Simulation summary

When Co2B6O9ClF2(NO3) (R-3, rhombohedral) is calculated with r2SCAN+U+rVV10 (remark: the magnetic order is undecided), the net moment is 0.25 μB per atom.